[B3LYP] Nb3S4 in P63/m, #176: density = 4.77 g/cm³
[r²SCAN] PbZn8Ge3O16 in P2, #3: net moment = 0.0 μB/atom
[r2SCANh] BaCeTiN3 in P21/c (remark: the magnetic order is undecided): largest atomic moment = 0.93 μB, magnetisation = 0.11 T, lead of parallel spins over the best other order = 0.0 meV per magnetic atom
[HSE] tetragonal potassium niobium oxide: theoretical least direct gap = 3.91 eV, theoretical band gap with spin-orbit coupling = 2.95 eV, density = 4.61 g/cm³, energy above competing phases = -52 meV/atom; vs experiment: KNbO3 (Amm2): density = 4.59 g/cm³ (298 K)
[r²SCAN] Mn4NiSb4 in P63/mmc, #194: net moment = 1.7 μB/atom
[HSE] Ag2Au4In3Ga3O12 in C2/m, #12: theoretical least direct gap = 1.35 eV, theoretical band gap with spin-orbit coupling = 1.25 eV, density = 9.04 g/cm³, energy above competing phases = 54 meV/atom
[GGA-PBEsol] Ga5Al3TiO14(01-2) in P1, #1: surface energy = 1.2 J/m2
[r²SCAN] GdTi4C2O4 in Cmc21, #36: energy of formation = -2.4 eV/atom
[r2SCAN+rVV10] GdIn10GaGe6Te36 in P1, #1 (remark: the magnetic order is undecided): net moment = 0.1 μB/atom
[the study of a defect (r2SCAN+rVV10, against HSE06's band edges)] GaB4As5 in I-4m2, interstitial H: defect's formation energy in mid-gap, under the growth that favours it = 2.11 eV
[DD-RSH-CAM with spin-orbit coupling] Bi4O5F2 in P21, #4: theoretical band gap = 4.8 eV
[r2SCAN+rVV10] GaTaF6 in P42/mcm, #132: density = 4.74 g/cm³, energy above competing phases = 47 meV/atom, cohesive energy = 5.15 eV/atom
[r2SCAN+U] GaTi3O8 in P-1: density = 4.57 g/cm³, energy above competing phases = 104 meV/atom
[r²SCAN] Hf4CuAu3 in Pmm2, #25: shear modulus = 26 GPa, Young's modulus = 75 GPa
[r²SCAN] BeGaB3O7 in P21/m, #11: hole self-trapping energy = 0.55 eV, depth of the self-trapped hole's level = 1.85 eV
[r²SCAN] Y5Ni2Sb in I4/mcm, #140: net moment = 0.0 μB/atom
[r²SCAN] CsTa13GaBi4(001) in Pmmm, #47 (remark: on (001), next to Cs and Ta): energy of H2's fragments side by side in r2SCAN = 1.72 eV
[HSE] Sr3SnSe4 in Cmmm: theoretical band gap = 2.5 eV
[r2SCAN+rVV10] Sn2SbSe6(0001) in P-31m, #162: surface energy = 0.1 J/m2
[r²SCAN] BiAu3O6(11-20) in R3m, #160: ionization energy = 7.2 eV
[r2SCAN+rVV10] AgGa5Se8 in P1, #1: net moment = 0.0 μB/atom
[r²SCAN] YCu3Al2O6 in C2/m, #12: net moment = 0.0 μB/atom
[r²SCAN] BaCuH(10-15) in P63/mmc, #194: surface energy = 0.4 J/m2
[HSE] BaSrAl2Ge2N6 in Pmc21: theoretical band gap = 3.3 eV